- Si(100)-p(2×2) (clean, buckled dimers), surface Si atom (bonded to 3 Si, and to S of the adsorbate; 0.3 Å below the adsorbate-free surface's top heavy atom) beside reacted EtSH (split into C2H5S (on Si) and H (on Si)), at a coverage of 0.85/nm²: r2SCAN+rVV10 (remark: other products may be lower) shortest bond length Si-Si 2.35 Å, longest bond length Si-Si 2.41 Å, bond length Si-S (to the adsorbate) 2.14 Å